When the reaction MoCl5 → MoCl4* + Cl* at a full inhibitor layer of thiophene (bound by thiophene → C4H3S* + ½ H2; 3.9 per nm²) on bare TiN(100) (1.78 nm² cell, gas at 10 Pa) is calculated with transition-state theory on r2SCAN+rVV10 (remark: not checked against measurements; no saddle was found; the product can fall back, so it assumes a further step that takes 1 s; the products lie above the transition state; with estimated vibrations), the log10 of net reaction events per site per second at 250 °C, disregarding competing reactions is -9.6, the log10 of net reaction events per site per second at 400 °C, disregarding competing reactions is -7.4 and the log10 of net reaction events per site per second at 550 °C, disregarding competing reactions is -6.1.

When the gas-phase reaction FeBr → Fe + Br is calculated with CCSD(T)//PBE0-D3(BJ) (remark: a ground state's spin is unsure; a large T1 diagnostic), the reaction enthalpy for bond cleavage at 298 K is 236.2 kJ mol⁻¹.

When 1,3-dimethylimidazol-2-ylidene adsorbed on Ru(0001), with a full layer of H in fcc hollows (coverage 0.99 per nm², intact) is calculated with r2SCAN+rVV10 (remark: at best metastable, as a reacted form is lower in r2SCAN+rVV10), the surface distortion energy is 1.62 eV, the adsorbate preparation energy is 0.21 eV, the adsorbate-surface interaction energy E_int at the adsorbed geometry is -3.03 eV and the adsorption energy contribution from nonlocal vdW correlation is -0.48 eV.

We ran transition-state theory on ωB97M-V//r2SCAN+rVV10 on the reaction SiH2Cl* + H* → SiH2* + HCl(g) (elimination from an adsorbed fragment; the group's Cl leaves with the other site's H, and its Si atom bonds to that site) at an atom of a step's edge and a top atom bonded to it (C-SiH2Cl and Si-H) on otherwise H-covered 4H-SiC(0001) with bilayer steps (2.62 nm² cell) (remark: not checked against measurements) and found that its log10 k (s⁻¹) for barrier crossing from the initial state of the path, 1100 °C is 2.7, its log10 k (s⁻¹) for barrier crossing from the initial state of the path, 1350 °C is 4.5 and its log10 k (s⁻¹) for barrier crossing from the initial state of the path, 1600 °C is 5.8.

We ran B2GP-PLYP-D3(BJ)//ωB97X-D3(BJ) on the gas-phase dissociative ionization e⁻ + GeMe3(SiCl3) → GeMe3⁺ + SiCl3 + 2 e⁻ (remark: not checked against measurements) and found that its thermochemical threshold at 0 K is 9.65 eV.

When vacancy-mediated Ti diffusion on the W sublattice in bcc W (path: the lowest for long-range travel) is calculated with r²SCAN (remark: a rival form or path lies close; the same calculation in PBEsol missed its lab check), the migration volume (positive if pressure raises the barrier) is 1.2 Å³, the strain derivative of the migration barrier for biaxial strain in the (110) plane (tensile positive), minimum over orientations is -87 meV/%, the strain derivative of the migration barrier for biaxial strain in the (110) plane (tensile positive), maximum over orientations is 33 meV/%, the lowest (signed) strain coefficient of the migration energy among orientations, under uniaxial tension along [100] is -15 meV/% and the maximum strain derivative of the migration barrier over orientations, uniaxial stress along [100] (tensile strain positive) is -4 meV/%.

We ran r²SCAN on a Zn atom (bonded to 4 O; 2.57 Å from the defect) at interstitial H (charge -1; as a hydroxyl; nearest metals In at 2.6 Å, Zn at 2.6 Å, In at 2.7 Å, In at 2.8 Å and Zn at 2.9 Å) in amorphous 10:1:1 indium-gallium-zinc oxide (remark: not checked against measurements; a learned potential made the glass; it may ionize in a larger cell; metals trap two of the electrons, and in HSE06 such forms are almost never as stable as charge +1; without the cell's charged background, about 0.2 eV higher per unit of positive charge; with the core hole its sign may differ) and found that its ΔEB(Zn 1s, initial state) with respect to the pristine-film Zn average is -0.02 eV and its Zn 1s binding energy shift without final-state effects, relative to the same atom in the absence of the defect is 0.15 eV.

We ran r²SCAN on fcc Rh Σ3(112)[1-10] symmetrical tilt grain boundary with Mg solute (substituting for Rh 1.4 Å from the boundary plane, one solute atom per 0.71 nm²) (remark: this method missed its lab check) and found that its energy change on moving the solute from a substitutional site in bulk Rh to the segregation site is 0.02 eV.